We ran r2SCAN+rVV10 on CCl₂OS (space group P2₁/c) and found that its distance to the next valence band is 0.00 eV. When Rb3ScCl6 (space group Fm-3m) is calculated with r2SCAN+rVV10, the distance to the next valence band is 0.00 eV. We ran r2SCAN+rVV10 on C₁₆H₁₈N₂ (space group P1̄) and found that its distance to the next valence band is 0.07 eV. We ran r2SCAN on BrDyMoO₄ (space group P1̄) and found that its distance to the next valence band is 0.60 eV. When K4CdZnGe2 (space group C2/m) is calculated with r2SCAN, the distance to the next valence band is 0.66 eV. When Ba₂H₈O₈Sn (space group P2₁/c) is calculated with r2SCAN, the distance to the next valence band is 0.00 eV. We ran r2SCAN on Rb2Zn3F8 (space group C2/m) and found that its distance to the next valence band is 0.26 eV. We ran r2SCAN+rVV10 on C10H8N2O7P2Sn3 (space group P-1) and found that its distance to the next valence band is 0.21 eV.